DFT results

crystal & symmetry & case & functional & remark & calculated widest gap near the Fermi level [eV] \\
\hline
Ta₂NbVO₁₀ (tantalum niobium vanadium oxide) & Amm2 & neutral oxygen vacancy defect (Va_{O}) (site 4 of 6), supercell of 28 atoms & PBEsol & doubtful & 2.034 \\
Hf₂TiVO₈ (hafnium titanium vanadium oxide) & Pmmm & neutral titanium on the hafnium site (Ti_{Hf}) (site 2 of 2), supercell of 36 atoms & HSE12s & doubtful & 3.045 \\